DFT results

- LaTlS2 (space group R-3m): MACE-MPA-0 (machine-learned potential) (remark: without LO-TO splitting) highest zone-center phonon frequency 235 cm-1
- Cd2PbSe2Te (space group P3m1), on the lattice of Cd2HgSe2Te: WC mean electron effective mass 0.40 m_e
- tetragonal Al8Ge (space group I4/mmm, no. 139): DFT (PBEsol) volume 16.4 Å³/atom
- SrTaH7 (space group P21/m), at 12 GPa: HSE06 hybrid DFT (remark: doubtful: two programs disagree under PBEsol) longest distance from Ta to its first shell of neighbours 1.976 Å
- rhombohedral ordered In0.125Sc0.875N (space group R-3m, no. 166): SevenNet-0 (machine-learned potential) (remark: without LO-TO splitting) highest zone-center phonon frequency 640 cm-1
- orthorhombic Sr2IrRhZn4 (space group Amm2, no. 38): r2SCAN meta-GGA volume 21.3 Å³/atom
- hexagonal TiCu2Al (space group P6_3/mmc, no. 194): PET-OMat-S (machine-learned potential) formation energy -0.25 eV/atom
- monoclinic Pb2SnZnS4 (space group Pm, no. 6): DFT (PBEsol) onset of strong absorption (10 per μm) 1.998 eV, reflectance at 589 nm 36.71 %, refractive index at 589 nm 3.952, extinction coefficient at 589 nm 0.674, refractive index at 193 nm 1.397, extinction coefficient at 193 nm 1.834
- CoPdZrSi2 (space group F222), F222 order: r2SCAN meta-GGA calculated band gap 0.00 eV
- rhombohedral Au3AsS3Te (space group R3m, no. 160), at the lattice parameters of Ag3AsS3Te: TASK density of states within about 0.2 eV of the Fermi level 0.164 states/eV per atom
- trigonal Sn2SSeTe2 (space group P3m1, no. 156): r2SCAN+rVV10 density 6.050 g/cm³, mean distance to the nearest neighbour 2.883 Å, lattice constant a 3.939 Å, lattice constant c 12.33 Å, mean distance from the Sn site to its 6 nearest neighbours 2.943 Å
- Mg2GaAl2 (space group P2/m): TM (remark: doubtful: it includes the strain energy of another functional's geometry) formation energy -0.01 eV/atom
- trigonal Mg2SiS4 (space group P-3m1, no. 164): TPSSh calculated smallest direct gap 3.245 eV, median energy of the optical transitions 8.047 eV
- tetragonal Zr4TaC4 (space group I4/m, no. 87): r2SCAN meta-GGA formation energy -0.92 eV/atom
- cubic TiCoCuNi (space group F-43m, no. 216): PET-OMat-S (machine-learned potential) volume 12.2 Å³/atom
- TiIr2Ga (space group I4/mmm): DFT (PBEsol) formation energy -0.79 eV/atom
- tetragonal Mo4AlSn (space group I422, no. 97): MACE-MPA-0 (machine-learned potential) elastic constant C44 36.37 GPa, Poisson's ratio (Hill average) 0.418
- monoclinic Ga2B3N5 (space group Cm, no. 8), +1.5% (010) biaxial strain: PET-MAD-S 1.6 (machine-learned potential) volume 8.0 Å³/atom
- Cd4SeTeS2 (space group Amm2), +1.6% biaxial strain in the (100) plane: Stillinger-Weber (force field) energy relative to the unstrained cell 4.632 meV/atom, mean in-plane stress, positive in tension 1.659 GPa
- SnGe2STe2 (space group P-3m1), at 2 GPa: PET-MAD-S 1.6 (machine-learned potential) volume 25.1 Å³/atom
- tetragonal Ca2Pd4AgSb3 (space group P-4m2, no. 115): HSE06 hybrid DFT (remark: doubtful) density of states within about 0.2 eV of the Fermi level 0.332 states/eV per atom
- trigonal In5GaP6 (space group P3m1, no. 156), +2% biaxial strain in (0001), no Poisson relaxation: GFN1-xTB (tight binding) energy relative to the unstrained cell 9.532 meV/atom, mean in-plane stress, positive in tension 2.833 GPa
- orthorhombic CdP2 (space group Pna2_1, no. 33), under 3 GPa: GLLB-SC hole mass (harmonic mean over directions) 0.575 m_e
- Ta5Mn (space group Cmmm), -3% biaxial strain in the (001) plane: r2SCAN meta-GGA volume 16.4 Å³/atom